| crystal | system | method | remark | Cl 2p3/2 binding energy shift relative to Cl bonded to Ge in gas-phase GeCl<sub>4</sub> [eV] |
|---|---|---|---|---|
| bare monoclinic HfO2(-111) | Cl atom (bonded to 2 Hf of the surface) of reacted GeCl4 (split into Cl3Ge (on Hf and O) and Cl (on Hf)), coverage 0.76 per nm² | PBEsol ΔSCF on r2SCAN+rVV10 geometries | not checked against measurements; other products may be lower | -2.94 |